Calculated properties

- Sc2SeTe2, 2D form: r²SCAN ionization potential 5.63 eV
- copper tungsten sulfide (Cu2WS4), 2D form, uniaxial ΔL/L0 = +4% along the in-plane direction orthogonal to a shortest lattice vector: PW91+U ionization potential 5.99 eV
- lithium aluminum bromide (LiAlBr4), 2D form: HSE06 ionization potential 7.69 eV
- BiSb3Se2Te4, 2D form: HSE06 ionization potential 5.42 eV
- gallium selenide (GaSe), 2D form: PBE0@PBE ionization potential 6.70 eV
- SnGeRhVTe6, 2D form, ε_biax = +4.8% in plane: r²SCAN (remark: doubtful) ionization potential 5.52 eV
- ScSbSe3, 2D form: HSEsol (remark: doubtful) ionization potential 6.68 eV
- GeP, 2D form: PBEsol+D3(BJ) ionization potential 5.61 eV
- WTeSe, 2D form, ε_biax = +1.5% in plane: PBE ionization potential 4.88 eV
- cadmium iodide (CdI2), 2D form, ε_biax = +1% in plane: r²SCAN ionization potential 6.76 eV
- BiInSb4Te9, sheet: PBEsol (remark: doubtful: the k-points may have missed a band edge, or a crossing of bands) ionization potential 5.03 eV
- ordered SnS0.5Se1.5, 2D form: HSE06 ionization potential 6.57 eV